Relaxed structures from a DFT study of As on O's site at the perfect basal screw dislocation in ZnO (P63mc)

They can include metastable forms and reference structures, such as a clean host or a free molecule. Learned potentials proposed many of the starting structures, and made any amorphous part.

The defect in the perfect supercell (AsO287Zn288, charge +1), relaxed in r2SCAN:
576
Lattice="16.8108 -15.6338 0 16.8108 15.6338 0 0 0 12.941" pbc="T T T"
O 13.082 -8.458 0.001
Zn 9.364 -7.831 0.012
O 9.343 -5.852 0.01
Zn 7.493 -5.21 0.034
Zn 13.081 -5.228 0.003
O 13.071 -3.25 0.001
O 7.441 -3.238 0.004
O 18.678 -3.236 -0.001
Zn 9.333 -2.611 0.012
Zn 14.939 -2.621 0
O 14.948 -0.642 0
O 20.548 -0.624 0.001
Zn 18.682 -0.001 0.001
Zn 24.28 0.002 -0.001
O 18.685 1.983 0.004
O 24.284 1.986 0.001
Zn 14.936 2.577 0.001
Zn 20.548 2.619 0.005
Zn 26.161 2.588 0
O 14.927 4.556 0.004
O 20.546 4.614 0.012
O 26.165 4.569 0.003
Zn 7.482 5.229 0
Zn 13.062 5.195 -0.001
Zn 18.663 5.195 0.012
Zn 24.302 5.174 0.01
O 13.055 7.172 0
O 18.655 7.199 0.02
O 24.306 7.158 0.013
Zn 14.92 7.789 0.008
O 14.934 9.767 0.01
Zn 18.489 10.207 0.021
Zn 13.061 10.407 0.002
O 18.488 12.183 0.022
Zn 14.925 13.006 -0.001
Zn 20.512 7.774 0.074
O 20.506 9.884 0.09
Zn 20.366 12.27 0.335
O 15.884 -13.674 1.598
Zn 17.759 -13.064 1.581
O 12.154 -11.064 1.614
O 17.757 -11.089 1.591
Zn 15.893 -10.442 1.605
Zn 21.478 -10.434 1.584
O 10.283 -8.462 1.629
O 15.886 -8.465 1.611
O 21.476 -8.459 1.6
Zn 12.154 -7.834 1.621
Zn 17.751 -7.829 1.604
Zn 23.338 -7.812 1.609
O 6.612 -5.918 1.647
O 12.147 -5.857 1.62
O 17.747 -5.852 1.61
O 23.341 -5.837 1.612
Zn 10.285 -5.231 1.631
Zn 15.88 -5.224 1.615
Zn 21.475 -5.208 1.609
Zn 27.075 -5.215 1.616
O 10.265 -3.254 1.622
O 15.876 -3.246 1.616
O 21.476 -3.231 1.614
O 27.076 -3.237 1.616
Zn 12.14 -2.626 1.62
Zn 17.742 -2.611 1.614
Zn 23.343 -2.604 1.614
Zn 28.944 -2.619 1.619
O 0.884 -0.661 1.594
O 12.154 -0.65 1.615
O 17.749 -0.631 1.616
O 23.346 -0.623 1.616
O 28.947 -0.641 1.616
Zn 10.291 -0.016 1.61
Zn 15.879 -0.017 1.617
Zn 21.48 0.002 1.616
Zn 27.08 -0.013 1.617
Zn 32.638 -0.012 1.614
O 4.691 1.891 1.58
O 10.276 1.962 1.61
O 15.876 1.964 1.619
O 21.481 1.987 1.619
O 27.091 1.966 1.617
Zn 6.55 2.599 1.6
Zn 12.144 2.59 1.616
Zn 17.74 2.587 1.621
Zn 23.353 2.597 1.624
Zn 28.959 2.592 1.613
O 6.536 4.57 1.602
O 12.136 4.567 1.619
O 17.735 4.573 1.625
O 23.352 4.584 1.631
Zn 10.274 5.209 1.612
Zn 15.852 5.169 1.625
Zn 21.487 5.196 1.642
Zn 27.099 5.192 1.623
O 15.837 7.147 1.629
O 10.263 7.184 1.613
Zn 23.397 7.737 1.647
Zn 12.129 7.806 1.62
O 12.132 9.783 1.62
Zn 15.83 10.397 1.645
O 15.833 12.37 1.632
Zn 17.691 13 1.645
Zn 6.556 -2.642 1.662
O 6.723 -0.675 1.664
Zn 4.874 -0.074 1.725
O 21.486 7.201 1.657
Zn 17.698 7.731 1.676
O 17.688 9.707 1.702
O 4.755 -3.451 1.812
Zn 21.568 10.205 1.805
O 18.695 -13.693 3.197
Zn 14.952 -13.043 3.221
O 14.956 -11.067 3.221
O 20.554 -11.082 3.202
Zn 13.09 -10.44 3.232
Zn 18.687 -10.443 3.208
O 13.085 -8.462 3.237
O 18.681 -8.466 3.22
O 24.274 -8.448 3.222
Zn 14.954 -7.834 3.227
Zn 20.543 -7.82 3.214
O 14.948 -5.856 3.232
O 20.543 -5.844 3.224
O 26.142 -5.842 3.232
Zn 13.082 -5.231 3.24
Zn 18.677 -5.216 3.227
Zn 24.275 -5.209 3.227
O 13.073 -3.253 3.238
O 18.676 -3.238 3.231
O 24.276 -3.231 3.231
O 29.869 -3.249 3.241
Zn 14.942 -2.624 3.234
Zn 20.541 -2.606 3.23
Zn 26.144 -2.611 3.234
O 3.771 -0.664 3.242
O 14.951 -0.646 3.233
O 20.548 -0.626 3.233
O 26.148 -0.632 3.235
O 31.739 -0.647 3.235
Zn 1.892 -0.035 3.181
Zn 13.085 -0.02 3.23
Zn 18.679 -0.009 3.235
Zn 24.281 -0.008 3.235
Zn 29.873 -0.012 3.235
O 7.484 1.974 3.221
O 13.074 1.958 3.232
O 18.679 1.974 3.239
O 24.287 1.974 3.238
O 29.895 1.965 3.228
Zn 3.748 2.578 3.184
Zn 9.355 2.606 3.227
Zn 14.94 2.58 3.24
Zn 20.549 2.59 3.244
Zn 26.16 2.586 3.236
O 9.337 4.58 3.227
O 14.932 4.559 3.248
O 26.166 4.566 3.24
Zn 7.471 5.211 3.217
Zn 13.067 5.195 3.235
O 13.056 7.171 3.238
Zn 9.329 7.815 3.229
Zn 13.052 10.409 3.244
O 18.692 12.368 3.23
Zn 9.362 -7.844 3.253
O 9.365 -5.867 3.255
Zn 7.509 -5.241 3.282
O 7.497 -3.27 3.278
Zn 3.75 -2.635 3.316
Zn 9.362 -2.625 3.255
O 9.413 -0.652 3.254
Zn 7.573 0.004 3.287
O 20.551 4.577 3.253
Zn 18.668 5.155 3.257
Zn 24.3 5.174 3.26
O 18.664 7.134 3.271
O 24.304 7.154 3.275
Zn 20.525 7.73 3.309
Zn 14.919 7.792 3.252
O 20.512 9.708 3.342
O 14.917 9.769 3.262
Zn 18.663 10.388 3.27
Zn 14.92 13.011 3.255
O 15.891 -13.676 4.834
Zn 17.757 -13.048 4.813
O 12.155 -11.066 4.849
O 17.756 -11.071 4.826
Zn 15.889 -10.438 4.839
Zn 21.48 -10.42 4.814
O 15.884 -8.461 4.846
O 21.475 -8.446 4.832
Zn 17.749 -7.826 4.834
Zn 23.341 -7.812 4.837
O 17.747 -5.849 4.844
O 23.341 -5.835 4.844
Zn 15.879 -5.226 4.85
Zn 21.474 -5.21 4.841
O 21.474 -3.231 4.848
Zn 17.742 -2.617 4.85
Zn 23.341 -2.608 4.848
O 0.951 -0.651 4.807
O 6.563 -0.648 4.848
Zn 4.702 0 4.843
Zn 32.701 -0.019 4.835
O 4.684 1.97 4.812
O 10.282 1.97 4.844
Zn 6.548 2.615 4.832
Zn 12.151 2.595 4.85
Zn 28.961 2.59 4.847
O 6.537 4.587 4.835
Zn 10.271 5.209 4.843
O 10.261 7.185 4.846
O 10.288 -8.464 4.871
Zn 12.157 -7.837 4.856
O 6.538 -5.864 4.881
O 12.152 -5.859 4.86
Zn 10.29 -5.233 4.876
Zn 27.071 -5.216 4.85
O 4.684 -3.263 4.931
O 10.283 -3.257 4.876
O 15.875 -3.248 4.853
O 27.076 -3.239 4.852
Zn 6.553 -2.626 4.882
Zn 12.152 -2.626 4.862
Zn 28.942 -2.616 4.859
O 12.176 -0.65 4.858
O 17.751 -0.638 4.851
O 23.345 -0.628 4.851
O 28.946 -0.639 4.85
Zn 10.325 -0.005 4.865
Zn 15.882 -0.022 4.851
Zn 21.478 -0.01 4.855
Zn 27.081 -0.011 4.853
O 15.876 1.957 4.855
O 21.481 1.972 4.861
O 27.092 1.968 4.855
Zn 17.741 2.577 4.863
Zn 23.354 2.583 4.861
O 12.135 4.571 4.853
O 17.735 4.557 4.874
O 23.357 4.563 4.872
Zn 15.869 5.189 4.86
Zn 21.489 5.172 4.882
Zn 27.1 5.191 4.86
O 15.867 7.167 4.863
O 21.496 7.152 4.904
Zn 12.127 7.807 4.855
Zn 17.729 7.793 4.88
Zn 23.36 7.79 4.88
O 12.126 9.783 4.86
O 17.732 9.771 4.888
Zn 15.864 10.404 4.866
Zn 21.484 10.397 4.921
O 15.886 12.381 4.855
Zn 17.752 13.008 4.861
O 18.689 -13.668 6.438
Zn 14.953 -13.044 6.449
O 20.548 -11.038 6.436
Zn 18.676 -10.422 6.445
Zn 20.542 -7.81 6.448
O 3.736 -0.649 6.417
O 31.759 -0.645 6.447
Zn 1.869 -0.011 6.433
Zn 7.514 0.008 6.443
O 7.485 1.98 6.444
Zn 3.733 2.627 6.409
Zn 7.476 5.228 6.444
O 14.954 -11.067 6.455
Zn 13.088 -10.438 6.466
O 13.086 -8.46 6.475
O 18.677 -8.447 6.456
O 24.275 -8.433 6.454
Zn 9.352 -7.834 6.482
Zn 14.953 -7.83 6.463
O 9.337 -5.855 6.487
O 14.948 -5.853 6.47
O 20.543 -5.834 6.459
O 26.138 -5.837 6.466
Zn 7.476 -5.225 6.499
Zn 13.082 -5.23 6.479
Zn 18.675 -5.214 6.462
Zn 24.272 -5.207 6.462
O 13.075 -3.254 6.483
O 7.47 -3.247 6.515
O 18.674 -3.236 6.469
O 24.272 -3.23 6.467
O 29.89 -3.245 6.47
Zn 3.741 -2.616 6.534
Zn 9.345 -2.62 6.485
Zn 14.944 -2.626 6.474
Zn 20.543 -2.612 6.469
Zn 26.14 -2.612 6.468
O 9.366 -0.643 6.464
O 14.963 -0.649 6.472
O 20.55 -0.632 6.474
O 26.142 -0.634 6.465
Zn 13.105 -0.015 6.471
Zn 18.679 -0.02 6.473
Zn 24.276 -0.012 6.472
Zn 29.891 -0.014 6.461
O 13.082 1.962 6.465
O 18.68 1.96 6.477
O 24.287 1.969 6.479
O 29.896 1.964 6.464
Zn 9.353 2.611 6.458
Zn 14.948 2.588 6.472
Zn 20.544 2.584 6.481
Zn 26.155 2.593 6.47
O 9.338 4.584 6.461
O 14.936 4.566 6.476
O 20.541 4.566 6.493
O 26.159 4.573 6.476
Zn 13.071 5.199 6.467
Zn 18.674 5.191 6.482
Zn 24.295 5.196 6.484
O 13.065 7.176 6.47
O 18.681 7.172 6.489
O 24.292 7.177 6.499
Zn 9.332 7.822 6.462
Zn 14.929 7.8 6.477
Zn 20.545 7.8 6.5
O 14.932 9.777 6.481
O 20.543 9.781 6.536
Zn 13.064 10.411 6.472
Zn 18.672 10.409 6.492
O 18.687 12.386 6.486
Zn 14.946 13.013 6.473
Zn 17.742 -13.032 8.049
Zn 21.485 -10.392 8.046
O 0.934 -0.638 8.048
Zn 4.714 0.055 7.954
O 4.689 2.021 8.023
O 15.882 -13.671 8.072
O 12.15 -11.06 8.084
O 17.748 -11.056 8.063
Zn 15.88 -10.43 8.073
O 10.282 -8.455 8.101
O 15.882 -8.454 8.082
O 21.478 -8.421 8.067
Zn 12.153 -7.833 8.09
Zn 17.747 -7.817 8.073
Zn 23.346 -7.801 8.072
O 12.139 -5.854 8.095
O 6.528 -5.838 8.125
O 17.747 -5.841 8.082
O 23.343 -5.826 8.082
Zn 10.276 -5.228 8.103
Zn 15.879 -5.222 8.088
Zn 21.472 -5.213 8.083
Zn 27.072 -5.213 8.082
O 10.259 -3.251 8.112
O 15.877 -3.245 8.093
O 21.474 -3.233 8.088
O 27.075 -3.236 8.084
Zn 6.536 -2.586 8.116
Zn 12.136 -2.627 8.096
Zn 17.744 -2.617 8.091
Zn 23.341 -2.609 8.088
Zn 28.942 -2.615 8.081
O 12.171 -0.651 8.081
O 6.564 -0.615 8.051
O 17.753 -0.637 8.095
O 23.345 -0.628 8.092
O 28.934 -0.639 8.064
Zn 10.321 -0.005 8.064
Zn 15.884 -0.02 8.092
Zn 21.479 -0.005 8.093
Zn 27.071 -0.007 8.08
Zn 32.686 -0.015 8.068
O 10.288 1.97 8.069
O 15.877 1.96 8.09
O 21.482 1.978 8.102
O 27.088 1.972 8.088
Zn 6.556 2.647 8.05
Zn 12.156 2.598 8.081
Zn 17.742 2.582 8.091
Zn 23.353 2.593 8.092
Zn 28.956 2.595 8.076
O 6.541 4.615 8.066
O 12.137 4.573 8.083
O 17.736 4.563 8.095
O 23.353 4.575 8.098
Zn 10.276 5.217 8.072
Zn 15.868 5.19 8.091
Zn 21.488 5.19 8.098
Zn 27.096 5.199 8.093
O 10.264 7.191 8.079
O 15.868 7.17 8.093
O 21.491 7.176 8.113
Zn 12.131 7.81 8.084
Zn 17.727 7.801 8.092
Zn 23.357 7.813 8.103
O 12.127 9.785 8.084
O 17.737 9.78 8.106
Zn 15.863 10.406 8.093
Zn 21.482 10.439 8.129
O 15.885 12.383 8.092
Zn 17.743 13.025 8.1
O 4.661 -3.22 8.195
O 3.755 -0.537 9.542
O 31.7 -0.648 9.649
Zn 7.58 0.052 9.603
Zn 3.713 2.679 9.604
O 18.684 -13.644 9.674
Zn 14.943 -13.033 9.682
O 14.952 -11.059 9.693
O 20.54 -10.994 9.662
Zn 13.084 -10.434 9.702
Zn 18.663 -10.41 9.684
O 13.083 -8.457 9.708
O 18.673 -8.437 9.695
O 24.28 -8.42 9.69
Zn 9.353 -7.823 9.713
Zn 14.952 -7.829 9.701
Zn 20.546 -7.823 9.697
O 14.945 -5.851 9.706
O 9.323 -5.841 9.723
O 20.545 -5.843 9.702
O 26.145 -5.833 9.704
Zn 7.472 -5.193 9.727
Zn 13.08 -5.227 9.71
Zn 18.679 -5.218 9.703
Zn 24.275 -5.211 9.704
O 13.07 -3.25 9.713
O 18.678 -3.238 9.708
O 24.276 -3.232 9.706
O 29.869 -3.249 9.699
Zn 9.319 -2.617 9.723
Zn 14.939 -2.621 9.708
Zn 20.543 -2.607 9.707
Zn 26.143 -2.61 9.702
Zn 3.701 -2.487 9.746
O 9.399 -0.646 9.677
O 14.95 -0.643 9.709
O 20.548 -0.626 9.712
O 26.144 -0.63 9.701
Zn 1.865 0.015 9.666
Zn 13.085 -0.018 9.706
Zn 18.683 -0.003 9.71
Zn 24.279 -0.002 9.707
Zn 29.845 -0.005 9.682
O 7.504 2.019 9.657
O 13.074 1.961 9.702
O 18.684 1.981 9.713
O 24.284 1.981 9.715
O 29.887 1.971 9.697
Zn 9.379 2.627 9.685
Zn 14.941 2.583 9.704
Zn 20.551 2.609 9.716
Zn 26.157 2.595 9.705
O 9.347 4.597 9.694
O 14.932 4.562 9.704
O 20.554 4.6 9.731
O 26.157 4.576 9.711
Zn 7.484 5.243 9.677
Zn 13.065 5.196 9.703
Zn 18.669 5.171 9.707
Zn 24.294 5.195 9.708
O 13.057 7.173 9.703
O 18.67 7.155 9.704
O 24.29 7.181 9.718
Zn 9.338 7.825 9.699
Zn 14.92 7.793 9.705
Zn 20.517 7.769 9.691
O 14.918 9.769 9.697
O 20.527 9.789 9.744
Zn 13.052 10.41 9.701
Zn 18.65 10.425 9.716
O 18.699 12.398 9.731
Zn 14.922 13.013 9.696
O 7.413 -3.218 9.774
Zn 4.858 0.25 10.999
O 0.794 -0.673 11.18
O 6.67 -0.538 11.223
O 4.726 2.159 11.212
O 15.873 -13.663 11.306
Zn 17.745 -13.04 11.294
O 12.15 -11.06 11.32
O 17.752 -11.069 11.306
Zn 15.884 -10.434 11.313
Zn 21.481 -10.442 11.305
O 10.28 -8.453 11.329
O 15.882 -8.458 11.319
O 21.476 -8.457 11.313
Zn 12.153 -7.831 11.324
Zn 17.747 -7.821 11.319
Zn 23.34 -7.82 11.315
O 12.141 -5.853 11.327
O 17.745 -5.845 11.321
O 23.343 -5.84 11.319
Zn 10.281 -5.222 11.334
Zn 15.879 -5.221 11.322
Zn 21.477 -5.211 11.317
Zn 27.077 -5.212 11.322
O 10.258 -3.246 11.334
O 15.876 -3.243 11.325
O 21.477 -3.233 11.323
O 27.075 -3.235 11.321
Zn 12.133 -2.622 11.327
Zn 17.743 -2.611 11.323
Zn 23.343 -2.604 11.322
Zn 28.943 -2.617 11.319
O 12.152 -0.646 11.321
O 17.75 -0.63 11.326
O 23.346 -0.623 11.325
O 28.942 -0.638 11.313
Zn 10.29 -0.008 11.315
Zn 15.881 -0.015 11.325
Zn 21.48 0.005 11.327
Zn 27.075 -0.01 11.32
Zn 32.579 0 11.271
O 10.275 1.97 11.31
O 15.877 1.966 11.324
O 21.482 1.989 11.334
O 27.089 1.969 11.321
Zn 12.145 2.593 11.32
Zn 17.741 2.593 11.329
Zn 23.348 2.612 11.326
Zn 28.956 2.596 11.317
Zn 6.625 2.68 11.291
O 6.563 4.641 11.307
O 12.135 4.57 11.321
O 17.736 4.58 11.335
O 23.339 4.603 11.331
Zn 10.272 5.215 11.318
Zn 15.852 5.172 11.327
Zn 21.481 5.242 11.34
Zn 27.097 5.2 11.326
O 10.263 7.189 11.318
O 15.842 7.151 11.328
Zn 17.703 7.737 11.306
Zn 12.13 7.807 11.322
Zn 23.399 7.77 11.343
O 17.694 9.714 11.28
O 12.133 9.784 11.325
Zn 15.829 10.395 11.316
O 15.843 12.365 11.315
Zn 17.709 12.995 11.331
O 6.537 -5.843 11.358
Zn 6.536 -2.489 11.376
O 21.471 7.271 11.365
Zn 21.467 10.027 11.375
O 4.498 -2.636 11.632
As 3.869 -0.992 12.69
Zn 1.646 -0.073 12.822
O 18.686 -13.744 12.901
Zn 14.942 -13.036 12.927
O 14.951 -11.062 12.93
O 20.55 -11.103 12.921
Zn 13.085 -10.435 12.938
Zn 18.694 -10.44 12.921
O 18.683 -8.465 12.93
O 24.279 -8.433 12.937
Zn 14.951 -7.832 12.937
Zn 20.546 -7.819 12.925
O 14.946 -5.854 12.939
O 20.544 -5.843 12.934
O 26.144 -5.836 12.939
Zn 18.679 -5.213 12.936
Zn 24.275 -5.212 12.935
O 24.276 -3.233 12.939
O 29.87 -3.25 12.939
Zn 20.543 -2.604 12.938
Zn 26.143 -2.61 12.94
O 9.363 -0.639 12.93
O 26.144 -0.63 12.939
O 31.732 -0.649 12.925
Zn 7.5 0.017 12.923
Zn 13.08 -0.02 12.939
Zn 29.863 -0.013 12.935
O 7.483 1.99 12.919
O 13.07 1.958 12.937
O 29.889 1.964 12.934
Zn 3.754 2.543 12.892
Zn 9.359 2.606 12.934
O 9.343 4.581 12.936
Zn 9.335 7.822 12.937
